{"compound": "orthorhombic NbTa3C4", "space_group": "Pmmm", "method": "vdW-DF-cx", "ΔHf [eV per atom]": -0.67}
{"compound": "trigonal PtW3S5Se3", "space_group": "P3m1", "method": "r2SCAN+D3(BJ)", "ΔHf [eV per atom]": -0.58}
{"compound": "orthorhombic Al3ScLa2O9", "space_group": "Cmmm", "method": "MACE-MPA-0 (machine-learned potential)", "ΔHf [eV per atom]": -3.30}
{"compound": "rhombohedral CuNiMn2", "space_group": "R3m", "method": "GGA-PBEsol", "ΔHf [eV per atom]": 0.05}
{"compound": "tetragonal Al2CoRu", "space_group": "P4/mmm", "method": "LDA", "ΔHf [eV per atom]": -0.66}
{"compound": "tetragonal TiPbO3", "space_group": "P4mm", "method": "r²SCAN", "remark": "doubtful: it includes the strain energy of another functional's geometry", "ΔHf [eV per atom]": -2.53, "experimental value": "formation enthalpy = -286.5 kcal/mol, or -2.485 eV/atom (distorted CaTiO3 type, 298 K)"}
{"compound": "cubic Ir2TiZn", "space_group": "Fm-3m", "method": "r²SCAN", "ΔHf [eV per atom]": -0.80}
{"compound": "rhombohedral IrTiO3", "space_group": "R3c", "method": "GGA-PBE", "remark": "doubtful: it includes the strain energy of another functional's geometry", "ΔHf [eV per atom]": -1.58}
{"compound": "orthorhombic Ni2Fe2O", "space_group": "Cmmm", "method": "GGA-PBE", "remark": "doubtful: it includes the strain energy of another functional's geometry", "ΔHf [eV per atom]": -0.25}
{"compound": "orthorhombic W3HfSi4", "space_group": "Pmm2", "method": "GGA-PBE", "remark": "doubtful: it includes the strain energy of another functional's geometry", "ΔHf [eV per atom]": -0.11}
{"compound": "orthorhombic SnO", "space_group": "Cmce", "method": "r2SCAN+rVV10", "remark": "doubtful: it includes the strain energy of another functional's geometry", "ΔHf [eV per atom]": -1.25, "experimental value": "SnO (tetragonal, P4/nmm): formation enthalpy = -286 kJ/mol"}
{"compound": "tetragonal Ga4Fe9LaB", "space_group": "I4/mcm", "method": "GGA-PBE", "ΔHf [eV per atom]": -0.21}
{"compound": "tetragonal In3PAs2", "space_group": "I-4m2", "method": "PET-OMat-S (machine-learned potential)", "ΔHf [eV per atom]": -0.23}
{"compound": "trigonal Sc2LuLaO6", "space_group": "P-3m1", "method": "GGA-PBEsol", "ΔHf [eV per atom]": -3.55}
{"compound": "tetragonal SnCuO2", "space_group": "P4/nmm", "method": "SevenNet-0 (machine-learned potential)", "remark": "doubtful: it includes the strain energy of another functional's geometry", "ΔHf [eV per atom]": -0.89}
{"compound": "monoclinic PtTa3Si4", "space_group": "Pm", "method": "LDA", "remark": "doubtful: it includes the strain energy of another functional's geometry", "ΔHf [eV per atom]": -0.36}
{"compound": "CdSCl", "space_group": "P21/m", "method": "PBE+D3(BJ)", "ΔHf [eV per atom]": -0.75}
{"compound": "hexagonal GaInSe2", "space_group": "P-6m2", "method": "PBE+D3(BJ)", "ΔHf [eV per atom]": -0.50}
{"compound": "orthorhombic SnCu6Ge", "space_group": "Pmm2", "method": "PET-MAD-S 1.6 (machine-learned potential)", "ΔHf [eV per atom]": 0.03}
{"compound": "orthorhombic Ga2Zn3Hg3", "space_group": "Amm2", "method": "MACE-MPA-0 (machine-learned potential)", "ΔHf [eV per atom]": 0.11}
{"compound": "trigonal PbCs2SiO4", "space_group": "P-3m1", "method": "GGA-PBEsol", "ΔHf [eV per atom]": -1.09}
{"compound": "cubic AlFeLa2O6", "space_group": "Fm-3m", "method": "LDA", "remark": "doubtful: it includes the strain energy of another functional's geometry", "ΔHf [eV per atom]": -3.21}
{"compound": "V2WTa", "space_group": "Fm-3m", "method": "PET-OMat-S (machine-learned potential)", "ΔHf [eV per atom]": -0.01}
{"compound": "wurtzite LiBr", "method": "r²SCAN", "ΔHf [eV per atom]": -1.84, "experimental value": "LiBr (NaCl type, Fm-3m): formation enthalpy = -83.9 kcal/mol (298 K)"}
{"compound": "tetragonal Mn2LaF8", "space_group": "I-42m", "method": "PBE+U", "ΔHf [eV per atom]": -3.41}
{"compound": "monoclinic Ni2GeSi", "space_group": "P2_1", "method": "r2SCAN+rVV10", "ΔHf [eV per atom]": -0.22}
{"compound": "BaSrHfPbO6", "space_group": "P42/mmc", "method": "MACE-MPA-0 (machine-learned potential)", "ΔHf [eV per atom]": -2.66}
{"compound": "trigonal VZr5C4", "space_group": "P-3m1", "method": "GGA-PBEsol", "ΔHf [eV per atom]": -0.64}
{"compound": "rhombohedral Sn2NiCu3Ag2", "space_group": "R3m", "method": "r²SCAN", "ΔHf [eV per atom]": 0.13}
{"compound": "monoclinic GeSSe", "space_group": "Pc", "method": "PBE+D3(BJ)", "remark": "doubtful: it includes the strain energy of another functional's geometry", "ΔHf [eV per atom]": -0.31}
{"compound": "trigonal Ge2SbScTe5", "space_group": "P3m1", "method": "rSCAN", "remark": "doubtful: it includes the strain energy of another functional's geometry", "ΔHf [eV per atom]": -0.42}
{"compound": "Ta3NbS4Se4", "space_group": "P3m1", "method": "PBE+D3(BJ)", "ΔHf [eV per atom]": -0.98}